{"compound": "film of V(110) (Im-3m) on IrSb3(110) (Im-3)", "method": "r2SCAN+rVV10", "minimum distance across the interface d_min [angstrom]": 2.35}
{"compound": "film of In(001) (I4/mmm) on 4H SiC(11-20)", "method": "r2SCAN+rVV10", "minimum distance across the interface d_min [angstrom]": 2.24, "potential step due to the interface dipole [eV]": -0.913}
{"compound": "film of GaN(11-20) (P6_3mc) on SiO2(101) (P4_12_12), coincidence cell 2", "method": "r2SCAN+rVV10", "minimum distance across the interface d_min [angstrom]": 1.76}
{"compound": "film of Au(100) (Fm-3m) on CaHBr(001) (P4/nmm)", "method": "r2SCAN+rVV10", "minimum distance across the interface d_min [angstrom]": 3.14, "potential step due to the interface dipole [eV]": 0.643}
{"compound": "film of ScB2(0001) (P6/mmm) on GeSb2Te4(0001) (R-3m)", "method": "r2SCAN+rVV10", "minimum distance across the interface d_min [angstrom]": 2.71, "potential step due to the interface dipole [eV]": -0.115}
{"compound": "film of SrTiO3(100) (Pm-3m) on Ge(100) (Fd-3m)", "method": "r2SCAN+rVV10", "minimum distance across the interface d_min [angstrom]": 1.99, "potential step due to the interface dipole [eV]": -0.670}
{"compound": "film of Ni3C(10-14) (R-3c) on Si(110) (Fd-3m)", "method": "r2SCAN+rVV10", "minimum distance across the interface d_min [angstrom]": 2.21, "potential step due to the interface dipole [eV]": -0.737}
{"compound": "film of Fe(110) (Im-3m) on Na2Te(110) (Fm-3m)", "method": "r2SCAN+rVV10", "minimum distance across the interface d_min [angstrom]": 2.77, "potential step due to the interface dipole [eV]": 1.98}
{"compound": "film of PrB6(111) (Pm-3m) on Si3N4(10-10) (P6_3/m)", "method": "r2SCAN+rVV10", "minimum distance across the interface d_min [angstrom]": 1.54, "potential step due to the interface dipole [eV]": -1.33}
{"compound": "Fm-3m Al(111) on Pnma BaCO3(100)", "method": "r2SCAN+rVV10", "minimum distance across the interface d_min [angstrom]": 1.92, "potential step due to the interface dipole [eV]": 1.44}
{"compound": "film of V(110) (Im-3m) on ZnSe(100) (F-43m)", "method": "r2SCAN+rVV10", "minimum distance across the interface d_min [angstrom]": 2.42, "potential step due to the interface dipole [eV]": 1.29}
{"compound": "film of Mo(110) (Im-3m) on CaGe2O5(010) (P-1)", "method": "r2SCAN+rVV10", "minimum distance across the interface d_min [angstrom]": 2.06, "potential step due to the interface dipole [eV]": 0.0437}